monoclinic RbKSiTeS$_2$ in C2/m was studied in r2SCAN+rVV10, where its m$_e$* equals 1.00 m₀.

Within r2SCAN+rVV10, monoclinic LiTl$_3$Cl$_6$ in P2$_1$/c is found to have a m$_e$* of 1.00 m₀.

monoclinic PuNbO$_4$ in C2/c was studied in DFT (r2SCAN), where its m$_e$* equals 5.70 m₀.

Within r2SCAN+U, rhombohedral BaMn$_2$V$_2$O$_8$ in R-3 is found to have a m$_e$* of 6.10 m₀.